Relaxed structures from a DFT study of interstitial O near the interface of amorphous HfO2 on amorphous In3GaZn2O8

They can include metastable forms and reference structures, such as a clean host or a free molecule. Learned potentials proposed many of the starting structures, and made any amorphous part.

A periodic cell (Ga10Hf40In30O161Zn20), relaxed in r2SCAN:
261
Lattice="11 0 0 0 11 0 0 0 26.6804" pbc="T T T"
O 4.352 5.713 0.342
In 1.729 9.238 0.275
O 5.058 10.988 0.529
Ga 0.848 4.066 0.743
O 3.475 8.239 0.743
O 10.518 5.377 0.919
In 9.627 1.823 0.952
Zn 5.056 1.861 1.077
O 0.406 7.771 1.136
O 6.994 5.286 1.437
Zn 6.911 7.382 1.433
O 7.425 9.626 1.482
O 8.861 7.325 1.609
In 9.629 9.376 1.8
O 0.575 2.605 1.914
O 0.716 10.19 1.925
In 1.867 0.941 2.031
O 1.942 5.023 2.005
In 4.859 9.489 1.975
In 3.662 6.481 2.119
Zn 7.222 0.404 2.248
In 8.879 5.247 2.332
O 3.562 2.151 2.41
Ga 0.735 6.437 2.408
O 9.238 0.393 2.48
O 6.405 2.255 2.515
Zn 5.92 4.104 2.472
O 9.128 3.184 2.753
O 5.387 7.59 2.77
O 3.138 10.396 2.968
Zn 3.025 3.774 3.322
O 2.12 7.308 3.31
O 4.591 5.003 3.49
O 5.808 10.694 3.539
O 10.518 5.881 3.671
In 1.562 9.22 3.743
Zn 4.285 0.864 3.807
O 10.285 9.083 3.895
Zn 7.746 2.405 3.959
In 10.98 3.411 3.963
O 0.709 1.287 4.225
O 7.89 5.629 4.222
In 9.968 0.131 4.51
In 5.777 6.58 4.67
In 9.245 7.368 4.658
O 1.856 3.873 4.841
O 7.289 8.095 4.889
O 8.028 0.686 4.957
In 6.66 9.95 5.333
O 3.529 1.393 5.445
O 9.786 3.655 5.63
O 7.045 3.094 5.654
O 3.864 6.905 5.723
Ga 8.08 4.65 5.832
O 1.88 9.201 5.804
In 1.559 1.344 6.189
In 2.619 5.26 6.216
O 4.751 9.733 6.335
O 6.313 5.491 6.355
O 10.716 0.114 6.501
O 9.909 7.998 6.515
Ga 3.408 8.458 6.585
Ga 4.256 0.448 6.863
Zn 5.491 3.604 6.851
Zn 0.315 9.236 6.944
In 7.624 1.456 6.967
O 7.447 10.389 7.223
O 5.56 1.596 7.412
O 8.824 5.382 7.389
O 1.005 5.584 7.431
O 3.811 4.216 7.505
In 10.545 4.037 7.659
O 2.709 0.383 7.828
O 0.856 2.354 7.912
Ga 9.139 7.127 7.896
O 9.072 2.364 8.078
Zn 6.461 6.062 8.165
O 2.994 8.119 8.392
In 10.325 0.638 8.542
O 7.542 7.612 8.678
O 6.363 4.085 8.779
O 0.506 9.8 8.833
Zn 1.41 6.72 8.958
In 7.024 9.665 9.099
O 10.407 7.069 9.242
Zn 5.412 1.339 9.416
Zn 2.109 2.082 9.368
In 2.612 9.958 9.444
In 4.362 4.475 9.549
O 4.919 10.421 9.582
O 7.276 1.268 9.733
O 9.051 10.096 9.7
In 8.014 3.38 9.79
O 10.004 4.3 9.78
O 5.364 6.417 9.79
O 3.989 2.478 9.893
O 2.68 5.661 10.172
Ga 10.506 8.842 10.22
O 10.433 1.292 10.492
In 3.749 7.401 10.623
O 1.363 7.987 10.649
O 2.298 0.546 10.719
Ga 9.761 5.97 10.748
O 6.543 9.096 11.123
In 8.557 0.619 11.242
O 1.64 3.043 11.165
O 7.992 5.296 11.219
In 6.957 7.078 11.209
O 9.122 7.729 11.239
In 10.609 3.099 11.622
O 3.485 9.191 11.598
Ga 5.094 10.187 11.554
Zn 0.754 0.45 11.833
O 8.507 2.742 11.823
In 3.55 1.971 11.944
O 10.832 9.749 11.959
O 4.034 4.087 12.106
In 2.046 4.877 12.064
O 10.849 5.288 12.128
O 5.422 0.934 12.213
O 5.099 6.827 12.459
In 1.453 8.44 12.705
Zn 8.133 4.276 12.98
In 9.115 8.845 13.021
O 8.027 10.694 12.987
O 10.794 1.52 13.159
Ga 4.931 5.166 13.247
O 2.217 6.51 13.427
O 2.574 1.041 13.563
O 10.718 7.645 13.605
O 7.516 7.636 13.654
O 5.14 9.928 13.671
O 6.419 4.254 13.773
O 1.188 3.951 13.921
Zn 5.658 8.091 13.879
Hf 6.359 0.439 14.204
Hf 0.051 5.782 14.269
Zn 3.328 10.436 14.371
O 9.314 4.672 14.51
Zn 9.8 0.703 14.719
Hf 1.158 2.112 14.682
O 2.255 8.788 14.699
O 5.199 1.961 15.044
O 4.281 5.301 15.006
Zn 7.907 6.808 15.317
O 8.083 0.371 15.374
Hf 3.065 6.964 15.39
O 0.491 10.935 15.386
O 9.854 6.9 15.638
O 4.865 7.97 15.644
O 10.405 2.396 15.69
Hf 5.824 3.89 15.727
O 1.352 5.962 15.935
O 2.451 2.423 16.232
O 5.85 10.799 16.178
O 7.496 2.77 16.318
O 6.998 5.427 16.345
O 3.127 10.759 16.323
Hf 9.24 3.858 16.447
Hf 1.369 9.756 16.67
Hf 4.349 1.254 16.846
O 9.809 6.057 16.837
O 7.579 7.973 16.974
Hf 5.764 8.942 17.185
Hf 7.78 0.87 17.308
O 4.729 3.402 17.33
O 2.559 7.809 17.338
O 10.91 8.368 17.493
O 0.076 4.041 17.638
O 9.475 10.638 17.638
Hf 0.717 6.504 17.832
Hf 1.944 3.289 17.942
O 5.943 1.271 18.324
O 9.208 1.996 18.292
O 8.535 4.504 18.281
Hf 7.095 5.997 18.323
Hf 9.043 8.756 18.274
O 5.313 7.378 18.42
O 7.215 10.01 18.51
O 1.293 10.677 18.483
O 4.477 9.887 18.55
O 3.357 1.899 18.677
O 2.185 5.129 18.777
Hf 10.459 0.501 19.246
O 0.87 2.089 19.169
Hf 5.242 3.013 19.44
O 5.962 4.842 19.351
Hf 3.618 8.112 19.378
Hf 10.003 3.61 19.465
O 8.343 7.159 19.464
O 10.671 5.826 19.564
O 1.474 7.646 19.736
O 9.99 9.44 19.983
Hf 5.902 10.684 20.033
Hf 2.499 0.64 20.072
O 6.817 2.446 20.515
O 4.513 1.013 20.726
O 9.808 1.883 20.741
Hf 1.515 5.709 20.707
O 3.614 6.561 20.694
O 2.707 9.659 20.727
O 8.725 4.477 20.792
O 5.093 9.019 20.925
O 0.635 0.132 21.017
O 4.279 3.674 21.147
O 0.484 3.937 21.07
Hf 9.283 6.333 21.15
Hf 0.691 9.038 21.195
O 7.332 10.657 21.39
O 2.298 1.879 21.715
O 0.096 6.946 21.912
Hf 7.471 3.46 22.02
Hf 0.318 2.09 22.09
O 8.014 7.604 22.092
Hf 4.402 5.47 22.233
O 6.412 5.188 22.4
Hf 4.143 2.116 22.646
O 2.259 5.602 22.585
Hf 3.901 9.107 22.588
Hf 8.201 9.518 22.665
O 1.953 8.537 22.825
O 10.216 9.382 22.8
O 4.197 -0.001 23.121
O 8.858 5.372 23.122
O 6.179 2.33 23.273
O 8.883 2.592 23.299
O 4.797 7.349 23.296
O 4.037 4.022 23.633
O 0.614 0.635 23.741
O 0.435 3.208 23.821
Hf 7.259 6.579 23.818
Hf 1.348 6.853 23.854
O 7.275 8.638 24.272
O 8.611 10.906 24.267
Hf 9.735 4.169 24.542
O 3.21 1.804 24.558
Hf 7.513 1.689 24.703
Hf 10.503 10.225 24.7
O 6.129 0.164 24.939
O 10.925 5.884 24.92
O 3.727 9.174 24.874
O 5.753 5.767 25.005
O 2.798 6.284 25.082
Hf 4.122 0.093 25.268
Hf 1.182 1.863 25.284
O 0.583 8.48 25.253
O 8.061 3.49 25.52
O 8.384 6.277 25.529
Hf 3.875 4.289 25.601
Hf 4.483 7.36 25.602
Hf 7.284 9.866 26.084
O 10.837 0.544 26.212
O 10.613 3.107 26.204
O 9.292 9.131 26.23
O 5.312 3.113 26.337
O 2.183 3.485 26.288
Zn 6.772 4.677 26.311
Hf 10.03 7.092 26.364
O 2.383 0.294 26.521
O 6.041 8.269 26.565
O 7.92 0.941 26.666

A periodic cell (Ga10Hf40In30O161Zn20), relaxed in r2SCAN:
261
Lattice="11 0 0 0 11 0 0 0 26.6804" pbc="T T T"
O 4.359 5.725 0.335
In 1.728 9.233 0.268
O 5.062 10.994 0.529
Ga 0.841 4.058 0.742
O 3.475 8.242 0.743
In 9.631 1.81 0.943
O 10.519 5.375 0.921
Zn 5.065 1.86 1.08
O 0.408 7.766 1.131
O 7.001 5.279 1.428
Zn 6.909 7.374 1.428
O 7.433 9.634 1.481
O 8.858 7.322 1.596
In 9.632 9.371 1.798
O 0.578 2.592 1.911
O 0.719 10.185 1.926
In 1.881 0.933 2.003
O 1.944 5.02 1.997
In 4.865 9.487 1.968
In 3.664 6.485 2.114
Zn 7.228 0.401 2.263
In 8.882 5.249 2.336
O 3.566 2.148 2.414
Ga 0.738 6.434 2.406
O 9.244 0.39 2.482
O 6.413 2.253 2.519
Zn 5.921 4.104 2.464
O 9.137 3.185 2.757
O 5.392 7.59 2.774
O 3.14 10.393 2.967
Zn 3.025 3.776 3.313
O 2.123 7.305 3.311
O 4.595 5.004 3.486
O 5.807 10.688 3.547
O 10.518 5.889 3.672
In 1.568 9.217 3.747
Zn 4.281 0.859 3.811
O 10.288 9.076 3.901
Zn 7.753 2.41 3.959
In 10.983 3.399 3.969
O 0.7 1.285 4.247
O 7.894 5.628 4.229
In 9.971 0.12 4.519
In 5.778 6.576 4.674
In 9.251 7.366 4.673
O 1.858 3.879 4.832
O 7.293 8.089 4.907
O 8.033 0.684 4.955
In 6.66 9.946 5.339
O 3.53 1.377 5.455
O 9.791 3.658 5.64
O 7.054 3.093 5.658
O 3.866 6.9 5.74
Ga 8.087 4.649 5.839
O 1.879 9.193 5.815
In 1.56 1.317 6.201
In 2.616 5.253 6.218
O 6.32 5.49 6.362
O 4.758 9.719 6.36
O 10.716 0.087 6.524
O 9.911 7.981 6.541
Ga 3.403 8.45 6.604
Ga 4.268 0.441 6.874
Zn 5.497 3.599 6.857
In 7.644 1.456 6.96
Zn 0.325 9.215 6.977
O 7.477 10.384 7.222
O 5.579 1.589 7.407
O 8.819 5.362 7.416
O 1.002 5.571 7.439
O 3.816 4.213 7.506
In 10.548 4.022 7.671
O 2.718 0.373 7.834
O 0.856 2.338 7.917
Ga 9.144 7.105 7.921
O 9.083 2.351 8.095
Zn 6.462 6.05 8.173
O 2.964 8.111 8.416
In 10.328 0.608 8.563
O 7.553 7.593 8.729
O 6.365 4.068 8.795
O 0.528 9.769 8.88
Zn 1.398 6.708 8.971
In 7.043 9.672 9.097
O 10.405 7.045 9.269
Zn 5.439 1.36 9.414
Zn 2.105 2.086 9.369
In 2.647 9.972 9.457
In 4.355 4.474 9.552
O 4.955 10.438 9.555
O 9.071 10.064 9.732
O 7.299 1.25 9.75
In 8.024 3.369 9.804
O 10.028 4.281 9.811
O 5.348 6.414 9.779
O 3.988 2.471 9.878
O 2.665 5.661 10.175
Ga 10.517 8.809 10.27
O 10.437 1.258 10.512
In 3.732 7.395 10.641
O 2.286 0.56 10.718
Ga 9.781 5.946 10.788
O 1.3 7.923 10.765
O 6.564 9.098 11.121
O 1.641 3.051 11.171
O 7.992 5.292 11.202
In 6.967 7.079 11.166
In 8.563 0.596 11.27
O 9.171 7.703 11.313
O 3.497 9.22 11.531
Ga 5.113 10.195 11.529
In 10.615 3.074 11.636
Zn 0.762 0.399 11.843
O 8.512 2.738 11.849
In 3.552 1.976 11.929
O 4.026 4.098 12.073
In 2.022 4.884 12.069
O 10.809 9.708 12.072
O 5.432 0.948 12.19
O 10.833 5.283 12.207
O 5.074 6.837 12.433
In 1.316 8.36 12.815
Zn 8.149 4.305 12.979
O 8.026 10.659 13.004
O 10.806 1.493 13.146
In 9.091 8.796 13.104
Ga 4.96 5.16 13.199
O 2.585 1.03 13.54
O 2.138 6.479 13.473
O 7.489 7.559 13.626
O 5.155 9.944 13.647
O 6.433 4.265 13.768
Zn 5.656 8.108 13.839
O 1.179 3.929 13.947
O 10.615 7.6 13.988
Hf 6.35 0.48 14.193
Zn 3.34 10.418 14.324
Hf 0.109 5.697 14.419
O 9.237 4.814 14.551
Zn 9.795 0.684 14.689
Hf 1.172 2.057 14.679
O 2.257 8.781 14.683
O 4.266 5.295 14.93
O 5.155 1.982 15.018
O 8.07 0.454 15.342
Zn 7.754 6.786 15.313
Hf 3.118 6.956 15.372
O 0.526 10.969 15.367
O 10.382 2.401 15.614
O 4.866 7.991 15.603
Hf 5.778 3.905 15.722
O 1.555 5.832 16.009
O 2.438 2.363 16.237
O 5.86 10.872 16.17
O 7.469 2.837 16.301
O 3.198 10.713 16.286
Hf 9.261 3.829 16.428
O 6.727 5.543 16.391
O 10.258 5.98 16.522
Hf 1.411 9.777 16.649
O 9.121 6.847 16.695
Hf 4.338 1.275 16.841
O 7.467 8.311 16.771
Hf 5.664 9.031 17.156
Hf 7.76 0.854 17.299
O 4.666 3.427 17.323
O 2.64 7.825 17.33
O 0.019 8.369 17.38
O 0.085 3.929 17.621
O 9.474 10.621 17.571
Hf 0.886 6.563 17.838
Hf 1.958 3.28 17.941
Hf 9.067 8.679 18.07
O 8.574 4.582 18.189
O 5.93 1.32 18.309
O 9.194 1.998 18.25
Hf 7.053 6.014 18.326
O 5.35 7.45 18.44
O 7.198 10.089 18.525
O 1.308 10.693 18.452
O 4.432 9.969 18.6
O 3.36 1.895 18.679
O 2.212 5.104 18.808
Hf 10.451 0.471 19.207
O 0.888 2.072 19.187
Hf 5.222 3.013 19.444
Hf 10.001 3.614 19.428
O 5.975 4.834 19.358
O 8.318 7.226 19.406
Hf 3.666 8.148 19.435
O 10.696 5.864 19.492
O 1.526 7.651 19.717
O 10.048 9.399 19.859
Hf 5.916 10.72 20.038
Hf 2.495 0.645 20.067
O 6.81 2.445 20.506
O 4.509 1.048 20.733
O 9.788 1.89 20.697
O 8.691 4.518 20.715
Hf 1.51 5.707 20.707
O 3.628 6.567 20.712
O 2.692 9.673 20.749
O 5.086 9.037 20.937
O 0.606 0.13 20.996
O 0.445 3.953 21.046
Hf 9.277 6.367 21.064
O 4.266 3.689 21.152
Hf 0.667 9.042 21.162
O 7.314 10.674 21.433
O 2.28 1.882 21.717
O 0.086 6.952 21.869
Hf 7.49 3.47 21.996
Hf 0.293 2.087 22.061
O 8.013 7.595 22.073
Hf 4.399 5.475 22.25
O 6.408 5.183 22.395
Hf 4.135 2.125 22.641
O 2.244 5.59 22.584
Hf 3.881 9.12 22.6
Hf 8.183 9.504 22.67
O 1.938 8.533 22.822
O 10.202 9.384 22.768
O 4.189 0.011 23.124
O 8.865 5.348 23.076
O 6.185 2.342 23.253
O 8.897 2.579 23.267
O 4.777 7.358 23.3
O 4.034 4.024 23.645
O 0.6 0.635 23.72
O 0.43 3.206 23.801
Hf 7.28 6.558 23.799
Hf 1.349 6.852 23.847
O 7.274 8.614 24.278
O 8.61 10.889 24.267
Hf 9.732 4.176 24.522
O 3.201 1.806 24.559
Hf 7.519 1.683 24.671
Hf 10.506 10.219 24.68
O 6.131 0.164 24.932
O 10.93 5.88 24.912
O 3.721 9.184 24.877
O 5.764 5.778 24.997
O 2.798 6.292 25.082
O 0.578 8.476 25.247
Hf 4.123 0.102 25.268
Hf 1.172 1.869 25.259
O 8.049 3.488 25.477
O 8.405 6.246 25.505
Hf 3.864 4.296 25.609
Hf 4.493 7.366 25.59
Hf 7.29 9.87 26.083
O 10.841 0.536 26.193
O 10.604 3.105 26.195
O 9.292 9.123 26.225
O 2.172 3.485 26.282
Zn 6.771 4.668 26.3
O 5.301 3.126 26.352
Hf 10.033 7.089 26.358
O 2.383 0.292 26.524
O 7.926 0.946 26.649
O 6.036 8.281 26.576

A periodic cell (Ga10Hf40In30O161Zn20), relaxed in r2SCAN:
261
Lattice="11 0 0 0 11 0 0 0 26.6804" pbc="T T T"
O 4.342 5.736 0.339
In 1.72 9.248 0.274
O 5.059 0.011 0.522
O 3.47 8.256 0.733
Ga 0.834 4.082 0.75
O 10.504 5.392 0.92
In 9.619 1.836 0.958
Zn 5.059 1.877 1.091
O 0.396 7.785 1.137
O 6.999 5.294 1.431
Zn 6.897 7.382 1.426
O 7.41 9.656 1.483
O 8.844 7.338 1.583
In 9.604 9.387 1.799
O 0.574 2.613 1.918
O 0.691 10.215 1.907
In 1.872 0.956 1.992
O 1.935 5.05 1.992
In 4.861 9.504 1.962
In 3.652 6.503 2.12
Zn 7.213 0.422 2.276
In 8.876 5.265 2.347
O 3.561 2.164 2.421
Ga 0.726 6.454 2.414
O 9.225 0.406 2.482
O 6.42 2.277 2.513
Zn 5.919 4.121 2.468
O 9.135 3.2 2.767
O 5.382 7.607 2.764
O 3.123 10.41 2.931
Zn 3.022 3.797 3.31
O 2.108 7.34 3.301
O 4.593 5.02 3.479
O 5.781 10.713 3.539
O 10.499 5.921 3.674
In 1.527 9.251 3.704
Zn 4.239 0.858 3.827
O 10.253 9.089 3.89
Zn 7.742 2.442 3.974
In 10.987 3.392 3.987
O 7.878 5.629 4.241
O 0.683 1.282 4.255
In 9.939 0.13 4.515
In 5.766 6.589 4.67
In 9.234 7.379 4.683
O 1.848 3.947 4.803
O 8.002 0.703 4.95
O 7.28 8.106 4.879
In 6.638 9.957 5.322
O 3.488 1.362 5.474
O 9.782 3.667 5.641
O 7.041 3.111 5.681
O 3.832 6.925 5.666
O 1.844 9.316 5.754
Ga 8.077 4.664 5.862
In 1.531 1.185 6.221
In 2.603 5.282 6.222
O 4.739 9.727 6.32
O 6.311 5.531 6.378
O 10.659 0.054 6.514
Ga 3.352 8.484 6.513
O 9.901 7.955 6.558
Ga 4.247 0.43 6.886
Zn 5.488 3.61 6.868
In 7.621 1.444 6.968
Zn 0.324 9.186 6.982
O 7.454 10.367 7.207
O 5.555 1.587 7.402
O 8.818 5.338 7.444
O 3.818 4.254 7.505
O 1.004 5.562 7.47
In 10.574 4 7.661
O 2.724 0.321 7.888
O 0.851 2.28 7.915
Ga 9.147 7.074 7.946
O 9.078 2.342 8.081
Zn 6.379 6.083 8.191
O 2.843 8.111 8.246
In 10.312 0.59 8.554
O 6.338 4.096 8.795
O 7.544 7.578 8.763
O 0.495 9.778 8.86
Zn 1.472 6.751 8.972
In 7.015 9.686 9.093
Zn 2.148 1.95 9.332
O 10.399 7.041 9.301
Zn 5.408 1.313 9.406
In 2.639 9.804 9.512
In 4.328 4.485 9.557
O 4.963 10.386 9.593
O 7.279 1.212 9.684
O 9.049 10.037 9.725
In 8.014 3.373 9.75
O 10.035 4.267 9.785
O 3.995 2.463 9.869
O 5.312 6.447 9.853
O 2.671 5.68 10.212
Ga 10.509 8.814 10.269
O 10.426 1.208 10.509
O 2.337 0.473 10.729
O 1.341 8.026 10.682
Ga 9.799 5.935 10.796
In 7.051 7.111 11.043
In 3.805 7.2 11.128
In 8.508 0.557 11.232
O 1.663 2.983 11.178
O 8.012 5.278 11.186
O 6.659 9.144 11.184
O 9.184 7.695 11.391
In 10.606 3.052 11.541
O 3.541 9.163 11.591
Ga 5.141 10.146 11.576
Zn 0.779 0.408 11.814
O 8.497 2.692 11.757
In 3.59 1.955 11.911
O 4.086 4.114 12.055
In 2.042 4.824 12.069
O 10.851 9.713 12.062
O 5.459 0.91 12.226
O 10.875 5.231 12.166
O 5.452 6.785 12.573
In 1.398 8.364 12.755
Zn 8.043 4.202 12.906
O 10.855 1.541 13.13
O 2.655 6.606 13.142
O 8.147 10.77 13.088
In 9.24 8.854 13.203
Ga 5.009 5.114 13.262
O 2.677 1.083 13.574
O 5.19 9.87 13.678
O 6.398 4.083 13.824
O 10.776 7.477 13.832
O 1.276 4.003 13.944
Zn 5.907 8.084 14.014
O 7.773 7.779 14.124
Hf 6.322 0.452 14.232
O 9.218 4.538 14.408
Hf 10.967 5.595 14.371
Zn 3.345 10.405 14.371
Zn 9.615 0.827 14.48
Hf 1.211 2.133 14.635
O 2.276 8.75 14.649
O 4.299 5.282 14.985
O 5.183 1.935 15.127
O 0.913 10.99 15.2
Hf 3.145 6.988 15.323
O 10.684 10.171 15.257
O 7.999 0.56 15.412
O 10.44 2.35 15.637
Zn 8.268 6.725 15.603
O 4.903 7.957 15.685
Hf 5.785 3.908 15.802
O 1.484 5.93 15.823
O 2.443 2.357 16.23
O 9.988 5.94 16.241
O 5.833 10.745 16.19
O 3.125 10.664 16.34
O 7.46 2.859 16.438
Hf 9.275 3.828 16.428
O 6.891 5.491 16.388
Hf 1.317 9.632 16.691
Hf 4.306 1.169 16.861
O 7.622 7.948 17.084
Hf 5.789 8.937 17.223
Hf 7.765 0.942 17.343
O 2.454 7.864 17.268
O 4.59 3.438 17.37
O 10.757 8.239 17.458
O 0.153 4.103 17.572
Hf 0.624 6.386 17.655
O 9.432 10.696 17.708
Hf 2.05 3.313 17.915
O 9.255 2.109 18.226
O 8.641 4.675 18.196
O 5.922 1.283 18.323
Hf 7.071 6.02 18.357
O 5.279 7.386 18.449
Hf 9.011 8.812 18.381
O 1.244 10.643 18.451
O 4.478 9.91 18.56
O 7.192 10.028 18.553
O 3.353 1.857 18.681
O 2.177 5.191 18.721
O 0.9 2.136 19.125
Hf 10.475 0.572 19.233
Hf 5.222 2.997 19.45
Hf 10.053 3.689 19.431
O 5.986 4.803 19.355
Hf 3.606 8.159 19.409
O 10.678 5.864 19.514
O 8.328 7.184 19.519
O 1.496 7.726 19.774
O 9.988 9.488 20.038
Hf 2.486 0.672 20.102
Hf 5.889 10.709 20.059
O 6.816 2.42 20.507
Hf 1.527 5.782 20.65
O 4.5 1.046 20.742
O 9.812 1.952 20.701
O 8.705 4.498 20.727
O 3.625 6.571 20.673
O 2.706 9.72 20.759
O 5.071 9.035 20.932
O 0.622 0.188 21.009
O 0.482 3.991 21.047
O 4.271 3.691 21.145
Hf 9.291 6.34 21.155
Hf 0.692 9.075 21.209
O 7.312 10.659 21.419
O 2.285 1.923 21.727
O 0.097 6.976 21.895
Hf 7.486 3.47 21.99
Hf 0.299 2.146 22.087
O 8.029 7.609 22.108
Hf 4.396 5.491 22.229
O 6.41 5.194 22.391
O 2.254 5.632 22.548
Hf 3.897 9.135 22.615
Hf 4.139 2.148 22.658
Hf 8.207 9.521 22.679
O 1.957 8.561 22.84
O 10.223 9.394 22.818
O 4.187 0.034 23.128
O 8.857 5.361 23.087
O 6.183 2.355 23.256
O 8.898 2.604 23.275
O 4.797 7.364 23.291
O 4.03 4.05 23.634
O 0.597 0.671 23.734
O 0.432 3.25 23.82
Hf 7.257 6.581 23.812
Hf 1.346 6.861 23.836
O 7.27 8.644 24.278
O 8.613 10.916 24.266
Hf 9.723 4.202 24.547
O 3.206 1.837 24.568
Hf 7.52 1.7 24.681
Hf 10.506 10.246 24.705
O 6.129 0.185 24.929
O 10.927 5.902 24.916
O 3.742 9.199 24.872
O 5.754 5.785 25.008
O 2.799 6.299 25.064
Hf 4.121 0.122 25.273
Hf 1.169 1.893 25.276
O 0.58 8.498 25.254
O 8.042 3.505 25.491
O 8.402 6.261 25.499
Hf 3.859 4.309 25.605
Hf 4.483 7.375 25.601
Hf 7.278 9.89 26.085
O 10.838 0.569 26.212
O 10.596 3.126 26.205
O 9.284 9.148 26.228
O 2.167 3.506 26.292
Zn 6.758 4.676 26.311
O 5.293 3.137 26.353
Hf 10.027 7.11 26.363
O 2.378 0.308 26.516
O 7.923 0.963 26.648
O 6.036 8.289 26.568
